Computed values

With a mean-field microkinetic model on optB88-vdW//rev-vdW-DF2 (worse than guessing on published processes), we obtain for Rh thermal ALD process [RhCl(CO)2]2/HCOOH on Rh(111) (doses: 10 Pa for 2 s then 100 Pa for 10 s, with 5 s purges) (remark: this model missed its lab check; the model has no sink for the precursor's carbon, so any that stays limits growth; unlimited, CVD-like growth from an endless supply of gas) a net Rh deposition per ALD cycle at 400 °C of 170 atoms/nm².